Calculated properties

Pca2₁ Hf0.5Zr0.5O2:N (6.25% anion-site substitution, 3.12% of O sites vacant for charge compensation) (zero external stress, random alloy modelled by one Hf16Zr16O58N4 SQS) was studied in hybrid DFT (HSE06), where its ε_r^S (static, mean) equals 26.8, its low-frequency dielectric constant along [100], the long axis, at constant strain equals 21.0, its static relative permittivity ε_r along the b axis at constant strain equals 26.6 and its static dielectric constant parallel to the polarization axis c at constant strain equals 32.9. N at the Σ9 (114)[1-10] symmetric tilt grain boundary in fcc Cu (one solute atom per 1.08 nm²) was studied in DFT (PBEsol) (remark: only its sign in r2SCAN was checked against measurements; the fracture surfaces are metastable), where its free-surface minus interface segregation energy per solute atom (Rice-Wang, negative = embrittling), with the most stable site on either fracture surface equals -1.09 eV. The reaction O-H* + HfI4 → O-HfI3* + HI on (0001) surface of β-Si3N4 with 6.0 OH and 6.0 NH groups per square nanometre (A = 1.50 nm² per cell) was studied in rev-vdW-DF2//r²SCAN+rVV10 (remark: not checked against measurements; the slab has a lower form), where its energy change of reaction from isolated reactants to adsorbed products equals -0.66 eV, its E(separated products) − E(separated reactants) equals -0.28 eV and its desorption energy E_des of the gas-phase product equals 0.38 eV. Within r²SCAN+rVV10, a vacuum-separated HfO2 (112) slab containing 8 cation planes and constructed from the tetragonal structure (space group P42/nmc) (ε_∥ = +1.5% (biaxial), both faces clean, (hkl) in the 3.6 × 3.6 × 5.2 Å setting) (remark: the same calculation in HSE06 missed its lab check; it may have no barrier to the lower form; only metastable; the k-mesh can miss a band edge) is found to have an E_vac − E_VBM(bulk) on the side with the higher vacuum level of 7.11 eV and an IP (bulk VBM, lower-vacuum-level side) of 6.31 eV. Within DFT (r2SCAN), the Ca(C) defect in diamond (carbon) (charge state -2) is found to have a Ca off-site displacement Δr of 0.00 Å. Within PBE0-D3(BJ), gaseous Ti(OMe)4(PH3) is found to have a Ti-O bond length (central atom to ligand) of 1.798 Å, a Ti-P bond length (central atom to ligand) of 3.742 Å, an intrinsic atomic orbital charge on the central Ti of 1.50 e and a central-atom Ti charge from Bader charge analysis of 2.32 e. the gas-phase reaction BMe2(NEt2) → BMe2 + NEt2 was studied in PBE0-D3(BJ) (remark: not checked against measurements), where its bond-breaking enthalpy at 298 K equals 493.4 kJ mol⁻¹ and its molar reaction entropy Δ_rS_m at 298 K and 1 bar equals 201 J/(mol K). Within DFT (r2SCAN), an O atom (bonded to 1 In, 1 Ga and 2 Zn; 2.72 Å from the defect) at interstitial H (charge -1; as H on metal; nearest metals Zn at 1.6 Å, Zn at 2.0 Å, Zn at 2.5 Å, Zn at 2.7 Å and Zn at 3.1 Å) in amorphous In-Ga-Zn-O (In:Ga:Zn = 1:1:4) (remark: not checked against measurements; a learned potential made the glass; usually not the lowest form at this charge; without the cell's charged background, about 0.2 eV higher per unit of positive charge; with the core hole its sign may differ) is found to have an initial-state contribution to the O 1s binding energy shift from the average over O atoms in the defect-free film of 0.27 eV and an initial-state O 1s core-level binding energy shift relative to the same atom in the defect-free structure of -0.11 eV. Within DFT (r2SCAN), palladium at the coincidence-lattice interface of copper (111) with the nitrogen-terminated (0001) face of WC-type TaN (lowest-energy site, one solute atom per 0.66 nm², 4:3 surface unit cell match, twist angle 30°, TaN strain -0.6% and -0.6%) (remark: an idealized interface, with no sites tried inside the TaN) is found to have a distance from the Pd solute to the nearest Cu atom of 2.56 Å, a Bader charge of solute Pd of -0.40 e and an atomic volume of the Pd solute (Voronoi) of 12.1 Å^3. the oxidative addition RhCl(PF3)2(g) + HCl(g) → RhHCl2(PF3)2(g) was studied in transition-state theory with Eckart tunneling on CCSD(T)//ωB97X-D3(BJ) (remark: the same calculation in ωB97M-V missed its lab check on rates; overstated, as the saddle lies below the reactants; may be far slower at low pressure; its basis overbinds saddles with such heavy atoms, so the barrier is probably too low), where its log10 of the high-pressure-limit rate constant (cm³ molecule⁻¹ s⁻¹) at 100 °C equals -12.2, its log10 of the high-pressure-limit rate constant (cm³ molecule⁻¹ s⁻¹) at 200 °C equals -12.4, its log10 of the high-pressure-limit rate constant (cm³ molecule⁻¹ s⁻¹) at 300 °C equals -12.5 and its log10 of the high-pressure-limit rate constant (cm³ molecule⁻¹ s⁻¹) at 400 °C equals -12.5. the H_Ni defect 1.7 Å beneath the Ni/Si-terminated (111) surface of NiSi (axes b < a < c, H sits at the side of the vacancy, whose formation is included) was studied in RPBE on rescaled rev-vdW-DF2 geometries (remark: the same calculation in rev-vdW-DF2 missed its lab check on pure metals), where its substitution energy (H taken from gaseous ½ H2, Ni returned to ferromagnetic solid Ni) equals 1.91 eV and its ΔE_seg (this site minus the equivalent site at 4.0 Å depth) equals -0.59 eV. Within RPBE//rev-vdW-DF2, SiH2F adspecies on the Si termination of C54 TiSi2(111) (remark: the same calculation in rev-vdW-DF2 missed its lab check) is found to have an E_f [HF(g)/SiH4(g)/H2(g) reference] of -0.90 eV. the gas-phase reaction Hf(tBu)(OMe)3 → HfH(OMe)3 + Me2C=CH2 was studied in ωB97M(2)//PBE0-D3(BJ) (remark: not checked against measurements), where its one-step enthalpic barrier at 298 K equals 153.4 kJ mol⁻¹. The reaction Hf(NMe2)4 → Hf(NMe2)3* + NMe2* (dissociative adsorption) on bare Rh(111) (0.99 nm² cell) was studied in rev-vdW-DF2//r²SCAN+rVV10 (remark: r2SCAN+rVV10 missed its lab check on barriers; a higher saddle may lie on the way; crowded by its periodic images; its electronic state is in doubt; r2SCAN+rVV10's magnetism here may be an artefact), where its forward reaction barrier from the adsorbed state equals 0.78 eV, its E_TS − E(separated reactants) equals -2.50 eV, its reverse activation barrier E_a(rev) equals 0.10 eV and its overall activation energy, largest rise from any state to a later one equals 0.78 eV. The reaction RuO4 → RuO3* + O* at a full inhibitor layer of hexanethiol (bound by HexSH → C6H13S* + ½ H2; 5.7 per nm²), less one molecule per cell, on clean ruthenium (0001) surface (A = 1.57 nm² per cell) was studied in r²SCAN+rVV10 (remark: an unconfirmed saddle), where its shorter forming-or-breaking Ru-O distance at the TS equals 1.95 Å and its TS Ru···O distance, longer reacting contact equals 2.43 Å. Within rev-vdW-DF2, Ru(Me-amd)(CO)2 adsorbed on Ru/Si-terminated CsCl-type RuSi(110) (Me-amd: N,N'-dimethylacetamidinate) is found to have a nearest-neighbour Ru_ads–Si_surf distance of 2.31 Å, a minimum Ru-Ru bond length between adsorbate and surface of 2.81 Å, a nearest-neighbour N_ads–Ru_surf distance of 2.15 Å, a nearest-neighbour C_ads–Ru_surf distance of 2.12 Å, a maximum C–N bond distance in the adsorbate of 1.49 Å and an adsorbate C–C bond length of 1.51 Å. Within RPBE ΔSCF on r²SCAN+rVV10 geometries, a surface Mo atom (bonded to 10 Mo, and to Mo and Cl of the adsorbate; level with the adsorbate-free surface's top heavy atom) beside intact adsorbed MoO2Cl2 on adsorbate-free Mo(110) (0.89 nm⁻² coverage) (remark: its lab check passed, but had no case like this; partly dissociated, with a bond stretched by over 18%; at best metastable, as a reacted form is lower) is found to have a Mo 3d5/2 BE (vs. E_F, one-point calibration to experiment) of 227.57 eV and a Mo 3d5/2 relative binding energy (substrate line set to zero) of -0.32 eV. Within r²SCAN-D4//ωB97X-D3(BJ), the gas-phase ion-pair formation e⁻ + WO2(NEtMe)2 → WO(NEtMe)2⁺ + O⁻ + e⁻ (remark: not checked against measurements) is found to have an E_th (thermochemical, 0 K) of 11.96 eV. The N(i) defect in cobalt monosilicide in P213, cubic was studied in DFT (r2SCAN) (remark: not checked against measurements; it's magnetic in only some functionals), where its ΔE_f relative to the most stable N site (Co-rich limit set by E_f = 0 for a native defect) equals 0.41 eV, its ΔE_f relative to the most stable N site (Si-rich limit set by E_f = 0 for a native defect) equals 0.74 eV and its formation energy relative to the most stable N site, at the midpoint of the chemical potential range equals 0.00 eV. the gas-phase protolysis MoCp(CO)2(NO) + HCOOH → Mo(HCOO)(CO)2(NO) + CpH was studied in ωB97X-D3(BJ), where its ΔS‡ (298 K, 1 bar, singlet path, vs. separated reactants) equals -173.2 J/(mol K) and its ZPE correction to the singlet barrier height measured from the isolated reactants equals -12.2 kJ mol⁻¹. F on O's site next to a vacancy of Ge in rutile GeO2 in P42/mnm (charge -2, spin 1/2, about Cs symmetry, nucleus: O with 2 Ge at 1.77 to 1.78 Å, 2.79 Å from the atom with the most spin, mean of 2 alike) was studied in DD-PBE0 on HSE06 geometries, where its ¹⁷O A_iso equals -6.78 MHz, its ¹⁷O dipolar hyperfine coupling T (A∥ = a_iso + 2T) equals -3.16 MHz and its net unpaired spin inside the atomic Voronoi polyhedron equals 0.017 electrons. Within rev-vdW-DF2//r²SCAN+rVV10, the reaction SiH3Cl → SiH3* + Cl* on clean Ge(100)-p(2×2) with buckled dimers (A = 1.28 nm² per cell) (remark: r2SCAN+rVV10 missed its lab check on barriers; a lower path may exist) is found to have a transition-state energy relative to the adsorbed state of 0.31 eV and an energy of the transition state with respect to the separated reactants of -0.08 eV. Within hybrid DFT (HSE06), the O(i) defect in monoclinic zirconia in P21/c, monoclinic (charge -1, spin 1/2, about C1 symmetry, nucleus: Zr with 8 O at 2.08 to 2.33 Å, 2.11 Å from the atom with the most spin) (remark: this charge is never the stable one) is found to have a ⁹¹Zr quadrupole coupling constant C_Q of 25.2 MHz, an EFG asymmetry (V_xx − V_yy)/V_zz of 0.23, a net unpaired spin inside the atomic Voronoi polyhedron of -0.018 electrons, a N_s↑ − N_s↓ in the atom's PAW sphere of -0.004 electrons, a local p-channel spin population (PAW-sphere projection) of -0.001 electrons and a N_d↑ − N_d↓ in the atom's PAW sphere of -0.014 electrons. the gas-phase reaction InCl2(OCH2CF3) → InCl2 + OCH2CF3 was studied in CCSD(T)//PBE0-D3(BJ) (remark: not checked against measurements), where its bond-breaking enthalpy at 298 K equals 312.8 kJ mol⁻¹. Within RPBE, a Ga DB backed by three N atoms near the GaN(1-100)/Si3N4 interface (0.7 Å into the GaN from interface 1, total charge 0, reaction: Ga• + H2 → Ga-H + H) (remark: one path at one site in one model; the end was held apart, and is no minimum; not checked against measurements) is found to have a formation energy of the final state from the neutral dangling bond and gas-phase H2 of 2.27 eV. rock salt Ga0.75Sc0.25N with Lu on 2.08% of the cation sites (stress-free, one quasi-random Ga35Sc12LuN48 cell) was studied in DFT (LDA) (remark: the same calculation in r2SCAN+rVV10 missed its lab check), where its ΔE vs. wurtzite (B4) equals 421.7 meV per formula unit. Substitutional Sn on the Si site at the (4,4) quadruple Shockley stacking fault on the (0001) plane in silicon carbide in P63mc, hexagonal (4H polytype, Zhdanov notation read toward the Si face, charge state 0, relative to the same defect at the bulk h site) was studied in r²SCAN (VASP) (remark: not checked against measurements), where its site energy at 0.9 Å from the fault center toward the anion face (hexagonal stacking) equals -0.002 eV, its E_seg (cubic stacking, 1.6 Å from the fault midplane toward the cation face) equals 0.039 eV, its site energy at 3.5 Å from the fault center toward the anion face (cubic stacking) equals 0.046 eV, its E_seg (cubic stacking, 4.1 Å from the fault midplane toward the cation face) equals 0.042 eV and its site energy at 13.5 Å from the fault center toward the anion face (cubic stacking) equals 0.043 eV. an O vacancy in amorphous Ga-Zn oxide (Ga:Zn = 1:5) (28 sampled sites that can trap electrons, Fermi level at the conduction band minimum) was studied in HISS (remark: a learned potential made the glass; not checked against measurements), where its fraction of sites with stable charge state 0 equals 100 %. Within LAK on r²SCAN geometries, a Ga atom (neighbours O at 1.80, 1.83, 1.89 and 1.93 Å; nearest metal Ga at 3.06 Å; 4.47 Å from the defect) at interstitial H (charge 0; as H on metal; nearest metals Ga at 2.2 Å, In at 2.8 Å, Ga at 2.8 Å, Ga at 3.0 Å and Ga at 3.1 Å) in In-Ga-O in the amorphous phase (In:Ga at. ratio 1:5) (remark: a learned potential made the glass; the structure isn't a minimum in HSE06; this form is never the stable one in HSE06) is found to have a N_s↑ − N_s↓ in the atom's PAW sphere of 0.001 electrons, a l = 1 projected spin population in the atom's PAW augmentation sphere of 0.003 electrons and a d component of the site-projected spin magnetisation (PAW sphere) of 0.001 electrons. rutile TiO2 with 1 Si for Ti in 8 formula units ((110) film at -2% biaxial strain, space group C2/m, the ideal rutile cell's axes a ≤ b, single domain at 0 K and fixed strain) was studied in DFT (PBEsol) (remark: the same calculation in r2SCAN+rVV10 missed its lab check; for one orientation of the dopants; undoped rutile TiO2 comes out much too soft), where its Tr(ε_static)/3 equals 54.7, its total (electronic + ionic) out-of-plane dielectric constant equals 64.2, its static κ along the a axis equals 52.5, its static dielectric tensor component ε_bb equals 52.5 and its static dielectric constant along c equals 59.0. Within r²SCAN-D4//ωB97X-D3(BJ), the gas-phase ion-pair formation e⁻ + GaBr3(thf) → GaBr2(thf)⁺ + Br⁻ + e⁻ (thf: tetrahydrofuran) (remark: not checked against measurements) is found to have an E_th (thermochemical, 0 K) of 6.76 eV. Within transition-state theory on optB88-vdW//r²SCAN+rVV10, the reaction Ru(PhEt)(Et-chd) → Ru(PhEt)* + Et-chd* (Ru(PhEt)(Et-chd) = (1-ethyl-1,4-cyclohexadiene)(ethylbenzene)ruthenium) at a full inhibitor layer of pyridine (bound by pyridine → C5H4N* + ½ H2; 4.5 per nm²), less one molecule per cell, on bare TiN(100) (1.78 nm² cell, gas at 10 Pa) (remark: not checked against measurements; from a constrained structure, not a true saddle; its electronic state is in doubt; with estimated vibrations) is found to have an E_a(from adsorbed state, 250 °C) in the Arrhenius rate law of 4.31 eV and a log10 of the first-order rate constant for reaction of the adsorbed species, in s⁻¹, at 250 °C of -27.6.